Task: estimate the ωB97M-V with measured sublimation enthalpies and rev-vdW-DF2's formation energy of the solid result for the reaction 2 Ni(EtCp)2(g) + 3 Al(CH3)3(g) → Ni2Al3(s) + 4 cyclo[C(CHCH3)CHCHCHCH](g) + 5/4 C2H4(g) + 13/2 CH4(g) (remark: this method missed its lab check).
Answer: change in enthalpy on reaction, ΔH, at 298 K -2.21 eV

Q: What does RPBE//rev-vdW-DF2 give for the elementary step AlH(CH3)2* → Al(CH3)2* + H* on the Al-terminated (100) surface of RuAl at a preadsorbed Al coverage of 14.9 nm⁻² (1.07 nm² cell) (remark: this method puts whole depositions too far uphill; the layer is metastable)?
A: The energy change of the surface reaction, each species adsorbed on its own is 0.11 eV.

Task: estimate the RPBE//rev-vdW-DF2 result for N2O* → NO* + N* on EtCp-precovered Ir(111) (1.9 EtCp/nm²) (1.61 nm² cell) (remark: the clean surface's cell may differ in width).
Answer: ΔΔE_TS (covered − clean, each vs. gas phase) 0.31 eV

Task: estimate the r²SCAN on r²SCAN+rVV10 geometries result for a Br atom (bonded to 3 Cu of the surface) of reacted SiH2Br2 (split into BrH2Si (on Cu) and Br (on Cu)) on clean Cu(111) surface (coverage 1.14 per nm²) (remark: other products may be lower).
Answer: net Bader charge of the bromine atom in the ground state -0.45 e, Br Bader charge (core-hole state, incl. hole charge) 0.02 e and number of electrons gained by the adsorbate on core-hole formation from Bader analysis, which overestimates the charge transfer 0.59